{"compound": "IrOCp adsorbed on Ir(111)", "method": "rev-vdW-DF2", "net Bader charge on the adsorbate [e]": -0.15, "work function change on adsorption (one adsorbate per 1.03 nm²) [eV]": -0.62, "highest harmonic wavenumber of the adsorbate [cm-1]": 3085}
{"compound": "CO adsorbed on fluorinated rutile TiO2(110) with 5.2 terminal and 5.2 bridging F per nm²", "system": "adsorbed without dissociation, 0.87/nm²", "method": "r2SCAN+rVV10", "remark": "the surface is metastable, as it has a lower form", "net Bader charge on the adsorbate [e]": 0.01, "vacuum level shift on adsorption [eV]": -0.05}
{"compound": "Al(CH3)(ads) on Ru(10-15)", "method": "rev-vdW-DF2", "net Bader charge on the adsorbate [e]": 1.04, "work function change on adsorption (one adsorbate per 1.35 nm²) [eV]": 0.01, "highest harmonic wavenumber of the adsorbate [cm-1]": 3017}
{"compound": "SiF4* on Si-precovered Mo(321), 16.2 Si nm⁻²", "system": "simulation cell of 1.11 nm² in the surface plane", "method": "rev-vdW-DF2", "net Bader charge on the adsorbate [e]": -0.06, "work function change on adsorption [eV]": 0.00, "highest harmonic wavenumber of the adsorbate [cm-1]": 983}